Ba₂NaNb₃O₁₀ (space group I4̄m2)
functional: HSE06
theoretical band gap: 2.77 eV

GeLi₂O₆Te (space group R3)
functional: a calculation of effective masses (r2SCAN on HSE06's structure, without spin-orbit coupling)
hole mass in the lightest direction: 4.39 mₑ
hole mass in the heaviest direction: 8.08 mₑ
holes' distance to the next band at their edge: 0.16 eV
electrons' least distance to the next band, among the states near their edge: 3.09 eV
holes' least distance to the next band, among the states near their edge: 0.02 eV

Ba₂SiSr (space group I4̄)
functional: r2SCAN
largest atomic moment: 0.16 μB
magnetisation: 0.11 T
size of the spin polarisation at Fermi level: 88 %
lead of parallel spins over the best other order: 38.5 meV per magnetic atom

Pd₅Sr (space group P6/mmm)
functional: r2SCAN
formation energy: -0.39 eV/atom

TaTe₄W (space group Pmn2₁)
functional: rev-vdW-DF2
volume: 26.0 Å³/atom

Na₃SbSe₃ (space group P2₁3)
functional: r2SCAN
density-of-states mass of the electrons: 6.72 mₑ
electron mass in the lightest direction: 1.53 mₑ
electron mass in the heaviest direction: 1.53 mₑ
electrons' distance to the next band at their edge: 0.00 eV
density-of-states mass of the holes: 14.04 mₑ
hole mass in the lightest direction: 5.60 mₑ

CuLuTe₂ (space group R3m)
functional: Boltzmann transport at a constant relaxation time (r2SCAN's bands fitted to HSE06's, with spin-orbit coupling)
peak power factor with electrons at 600 K for 10 fs: 38.4 μW/(cm K²)
peak power factor with electrons at 600 K for 10 fs along the best axis: 48.1 μW/(cm K²)
peak power factor with holes at 600 K for 10 fs: 11.4 μW/(cm K²)
peak power factor with holes at 600 K for 10 fs along the best axis: 13.5 μW/(cm K²)
conductivity mass with 10²⁰ electrons per cm³ at 600 K: 0.44 mₑ
Seebeck coefficient with 10²⁰ electrons per cm³ at 600 K from the bands alone: -226 μV/K

BeC₄N₄Se₄Zn (space group P2₁)
functional: r2SCAN
remark: without LO-TO splitting
highest zone-center phonon: 2213 cm-1